Calculations on a surface Ru atom (bonded to H and 9 Ru, and to C of the adsorbate; 0.1 Å above the adsorbate-free surface's top heavy atom; one of 2 alike) beside the adsorbed product of the step Me* → CH2* + H* (earlier: Me is adsorbed alone) on clean (0001) surface of ruthenium (adsorbed at a surface density of 0.99 × 10¹⁴ per cm²) with r2SCAN ΔSCF on r2SCAN+rVV10 geometries (remark: the product may have lower forms) yield a Ru 3d5/2 core-level binding energy (CLBE, Fermi-level reference, aligned to one measured peak) of 279.80 eV, a Ru 3d5/2 binding energy shift relative to the substrate peak of -0.20 eV, an initial-state contribution to the Ru 3d5/2 core-level shift relative to the substrate peak of -0.16 eV and a final-state contribution to the Ru 3d5/2 core-level shift relative to the substrate peak of -0.04 eV.